Simulation summary

| crystal | symmetry | case | method | remark | unpaired electrons (charge +2) | unpaired electrons (charge 0) | unpaired electrons (charge -1) | local moment on the Au atom (charge +2, in its PAW sphere) [μB] | local moment on the Au atom (charge 0, in its PAW sphere) [μB] |
|---|---|---|---|---|---|---|---|---|---|
| magnesium zinc oxide (MgZnO$_2$) | Pmc2$_1$, orthorhombic | Au$_{Zn}$, ordered alloy | r²SCAN | the spin is unsure | 1 | 1 | 0.0 | 0.19 | 0.40 |